First-principles data

Within r²SCAN with half a core hole, an O atom (neighbours Zn at 1.95 Å (which has 4 O), Zn at 2.00 Å (4 O), Zn at 2.02 Å (4 O), Zn at 2.12 Å (3 O); 3.7 Å from the defect) at an O vacancy (charge 0; the missing O was bonded to 2 In and 2 Zn; nearest metals In at 1.4 Å, Zn at 2.1 Å, In at 2.7 Å, Zn at 3.2 Å and Zn at 3.3 Å) in amorphous In-Zn oxide (In:Zn = 1:3) (1 eV broadening, energy scale calibrated to ZnO's measured peak) (remark: not checked against measurements; a learned potential made the glass; includes a lasting rearrangement of the glass) is found to have a σ_peak (O K-edge absorption, 1st of 2 peaks) of 1.05 Mb and a X-ray absorption cross-section σ at the 2nd of 2 O K-edge peaks of 1.22 Mb.
Within LAK with a full core hole on r²SCAN geometries, an O atom (neighbours Ga at 1.82 Å (which has 4 O), In at 2.08 Å (5 O), In at 2.13 Å (5 O); 2.39 Å from the defect) at an O vacancy (charge +2; the missing O was bonded to 4 In; nearest metals In at 2.4 Å, In at 2.5 Å, In at 2.6 Å, In at 3.1 Å and In at 3.2 Å) in a-In-Ga-O (cation ratio In:Ga = 3:1) (smeared by 1 eV, energy axis anchored to the peak position measured for ZnO) (remark: not checked against measurements; a learned potential made the glass; includes a lasting rearrangement of the glass) is found to have a σ_peak (O K-edge absorption, 1st of 3 peaks) of 0.99 Mb, a X-ray absorption cross-section σ at the 2nd of 3 O K-edge peaks of 0.57 Mb and a peak absorption cross section σ_peak at the oxygen K edge (3rd peak out of 3) of 0.54 Mb.